Crystal, Case, Theory, Remark, ¹⁷O NMR quadrupolar coupling parameter C_Q [MHz], Quadrupole asymmetry parameter η
amorphous InGaZnO₄ generated with a cooling rate of 3 K/ps, "O atom (bonded to 1 In and 3 Ga; 3.97 Å from the defect) at interstitial H (charge +1; as a hydroxyl; nearest metals Ga at 2.4 Å, In at 2.6 Å, Zn at 2.7 Å, Zn at 2.7 Å and Ga at 2.9 Å)", r²SCAN, such values missed their lab check; a learned potential made the glass, -3.13, 0.12